Computed values

Q: What does ωB97X-D3(BJ) give for gaseous Mo(NtBu)(OH)2 (name: (tert-butylimido)dihydroxomolybdenum) (remark: a ground state's spin is unsure)?
A: The zero-point energy EZP is 4.163 eV.

Task: estimate the r²SCAN + Boltzmann transport result for Rh2As [Fm-3m] (remark: this method missed its lab check).
Answer: phonon-limited electrical resistivity at 295 K 4.44 uOhm cm, phonon-limited electrical resistivity at 373 K 5.72 uOhm cm and phonon-limited electrical resistivity at 673 K 10.6 uOhm cm

Task: estimate the RPBE + harmonic transition-state theory on rescaled r²SCAN geometries and vibrations result for diffusion of interstitial N in RhSi [Pnma] (parallel to [010], where diffusion is fastest, NH3 and H2 partial pressures of 1 bar each, dilute-solution approximation, ignoring compound formation) (remark: not checked against measurements).
Answer: log₁₀ of the permeability Φ (atoms m⁻¹ s⁻¹) at 100 °C -26.5, log₁₀ of the permeability Φ (atoms m⁻¹ s⁻¹) at 400 °C -4.3 and log₁₀ of the permeability Φ (atoms m⁻¹ s⁻¹) at 800 °C 6.2

Task: estimate the LAK on r²SCAN geometries result for an O atom (bonded to 2 In and 1 Zn; 3.93 Å from the defect) at an O vacancy (charge 0; the missing O was bonded to 1 In and 3 Zn; nearest metals Zn at 1.6 Å, Zn at 1.8 Å, In at 1.9 Å, Zn at 3.1 Å and Zn at 3.2 Å) in amorphous indium-zinc oxide (1:3 In:Zn) (remark: such values missed their lab check; a learned potential made the glass; it may ionize in a larger cell).
Answer: electric quadrupole coupling constant C_Q of the O-17 nucleus 3.76 MHz

Q: What does r²SCAN+rVV10//rev-vdW-DF2 give for CH3NCH(ads) → CH3N(ads) + CH(ads) on Co(0001) (remark: not checked against measurements)?
A: The reaction energy with each species adsorbed separately is -0.02 eV.

Task: estimate the scalar-relativistic r²SCAN result for an isolated neutral Al–In atom pair (for the lowest-energy unrestricted determinant found).
Answer: ⟨S²⟩ at 0.5 Å 0.00, ⟨S²⟩ at 0.6 Å 0.00, ⟨S²⟩ at 0.7 Å 0.00, ⟨S²⟩ at 0.8 Å 2.01, ⟨S²⟩ at 0.9 Å 2.01 and ⟨S²⟩ at 1 Å 2.01

Task: estimate the r²SCAN+rVV10 result for the reaction O-H* + Si(nPr)Cl3 → O-Si(nPr)Cl2* + HCl (first ligand exchange) on hydroxylated monoclinic-phase HfO2 (-111), OH site density 2.3 per nm² terminal plus 2.3 per nm² bridging (1.31 nm² slab cell) (remark: that state lies past the path's highest saddle).
Answer: zero-point energy correction to the adsorption energy before reaction 0.04 eV

Task: estimate the ωB97M-V//r²SCAN+rVV10 result for SiH3Cl adsorbed on bare anatase TiO2(101) (coverage 0.86 per nm², reacted: split into SiH3 (on O) and Cl (on Ti), 1 Si-Cl bond opened) (remark: not checked against measurements; other products may be lower).
Answer: adsorption energy with surface reaction, referenced to the gas-phase molecule (exothermic negative) -1.22 eV

Q: What does PW6B95-D3(BJ)//ωB97X-D3(BJ) give for the reactant complex of the gas-phase protolysis MoO2Cl2 + (CH3)3CNH2 → MoO2((CH3)3CNH)Cl + HCl (total electron spin 0) (remark: not checked against measurements)?
A: The enthalpy at 298 K with respect to the infinitely separated reactants is -81.2 kJ/mol.

Task: estimate the r²SCAN+rVV10 result for an adatom of W on free-standing monolayer 2H-WS2 (remark: the same atoms are lower as another defect; not checked against measurements).
Answer: zero-charge defect formation energy, bcc tungsten metal reservoir 6.64 eV, E_f (q = 0, W-rich) 6.64 eV and E_f (q = 0, S-rich) 9.19 eV

Task: estimate the r²SCAN-D4//ωB97X-D3(BJ) result for gaseous SiH2I2 (name: diiodosilane) (remark: this method's mean absolute error is over its lab check's limit).
Answer: vertical IE 9.25 eV

Task: estimate the r²SCAN on r²SCAN+rVV10 geometries result for a surface Si atom (bonded to 3 Si, and to N of the adsorbate; 0.2 Å below the adsorbate-free surface's top heavy atom) beside the adsorbed product of the step Hf(NEtMe)4 → Hf(NEtMe)3* + NEtMe* on p(2×2) asymmetric-dimer reconstruction of clean Si(100) (coverage 0.85 × 10¹⁴ cm⁻²) (remark: the product may have lower forms).
Answer: ground-state Bader charge of Si 0.87 e and final-state Bader charge of Si, including the core-hole charge -0.25 e

Q: What does PBE0-D3(BJ)//ωB97X-D3(BJ) give for the gas-phase dissociative electron attachment e⁻ + GeCl3(SMe) → GeCl2(SMe)⁻ + Cl (remark: not checked against measurements)?
A: The thermochemical reaction threshold ΔE(0 K) is 0.48 eV.

Task: estimate the r²SCAN result for As-site-doped GaAs (F-43m) with 6.9×10²⁰ Si atoms per cm³ (3.12% of that sublattice) (periodically repeated neutral dopants, lattice constants fixed at the undoped r2SCAN values, no SOC) (remark: not checked against measurements).
Answer: εv − εF 0.217 eV and Fermi level position below the conduction band minimum 1.133 eV

Q: What does ωB97M-V//r²SCAN+rVV10 give for SiH3(NEt2) adsorbed on hydroxylated monoclinic ZrO2(-111), with 4.5 bridging OH per nm² (coverage 0.75 per nm², intact) (remark: not checked against measurements; a bond of the surface opens)?
A: The adsorption energy (negative if bound) is -1.99 eV.

Q: What does LDA give for a (110) superlattice of rutile TiO2 and SiO2 (2 and 1 cation planes in turn, stress-free, space group Cmmm, the ideal rutile cell's axes a ≤ b) (remark: the same calculation in PBEsol on the r2SCAN+rVV10 structure missed its lab check; functionals give different space groups)?
A: The ε∞,aa is 6.01, the relative permittivity at optical frequencies for E ∥ b is 6.01 and the cc component of the high-frequency dielectric tensor ε∞ is 7.32.

Q: What does LDA give for wurtzite-structure AlN with 16.7% of its cation sites occupied by Gd (cell and ions relaxed to zero stress, one Al40Gd8N48 SQS cell, single ferroelectric domain) (remark: the same calculation in r2SCAN+rVV10 missed its lab check)?
A: The piezoelectric coefficient d33 is 9.7 pm/V, the piezoelectric coefficient d31 is -4.3 pm/V, the piezoelectric coefficient d15 is -5.1 pm/V and the thin-film piezoelectric coefficient d33,f along c, substrate-clamped is 6.10 pm/V.

Task: estimate the LAK on r²SCAN geometries result for In-doped Si3Ge (P-4m2, 2.08% of Ge sites substituted, 2.5×10²⁰ cm⁻³) (ordered alloy, periodically repeated neutral dopants, lattice constants fixed at the undoped r2SCAN values, no SOC) (remark: not checked against measurements).
Answer: number of free holes per dopant atom 1

Q: What does r²SCAN+rVV10 give for Al-doped tetragonal (P42/nmc) Hf0.5Zr0.5O2 with Al on 6.25% of cation sites and compensating vacancies on 1.56% of O sites (epitaxially strained to the (001) plane of the polar phase at -1% biaxial strain, in its own lowest-energy orientation, single Hf15Zr15Al2O63 SQS)?
A: The Bader charge of Al (average) is 2.59 e, the Bader charge of Hf (average) is 2.72 e, the Bader charge of Zr (average) is 2.70 e and the Bader charge of O (average) is -1.37 e.

Q: What does ωB97X-D3(BJ) give for vapor-phase SiCl2 insertion into a bond of RhCl(CO)2 producing Rh(SiCl3)(CO)2?
A: The r(Rh···Cl) in the product (cleaved bond) is 3.82 Å, the Mayer bond index for the cleaved Rh-Cl bond in the product is 0.03, the product Rh-Si bond length (bond formed by the reaction) is 2.24 Å, the Mayer bond order of the new Rh-Si bond in the product is 0.88, the product Si-Cl bond length (bond formed by the reaction) is 2.03 Å and the Mayer bond order of the new Si-Cl bond in the product is 1.21.

Task: estimate the ωB97M-V//ωB97X-D3(BJ) result for the gas-phase dissociative electron attachment e⁻ + InFBr2 → InBr2⁻ + F (remark: not checked against measurements).
Answer: thermochemical reaction threshold ΔE(0 K) 1.17 eV

Q: What does GGA-PBEsol give for the (3 3 -1) surface plane of NiAl [Pm-3m] (unreconstructed vicinal with (110) terraces, next-to-lowest-energy edge termination in PBEsol with chemical potentials halfway between their limits, least coordinated site 7-coordinate Ni, 0.5 Al missing per repeat compared with bulk and terraces) (remark: not checked against measurements)?
A: The work function is 4.7 eV.

Task: estimate the rev-vdW-DF2 result for the reaction Al(CH3)2* + ScCl3* → Al(CH3)2Cl* + ScCl2* on Al/Sc-terminated Al3Sc(111) (remark: this method puts whole depositions too far uphill).
Answer: reaction energy with each species adsorbed separately 0.81 eV

Q: What does r²SCAN on rescaled PBEsol geometries give for a substrate-free layer, 0.2 nm thick, parallel to the (110) plane of CoAl [Pm-3m] (1-atomic-layer slab, [1-10] transport direction, 300 K) (remark: not checked against measurements)?
A: The Sharvin conductance per unit width with EF shifted by -0.2 eV is 2.74 G₀/nm, the Sharvin conductance per unit width with EF shifted by -0.1 eV is 2.81 G₀/nm, the Sharvin conductance per unit width with EF shifted by +0.1 eV is 3.14 G₀/nm and the Sharvin conductance per unit width with EF shifted by +0.2 eV is 3.71 G₀/nm.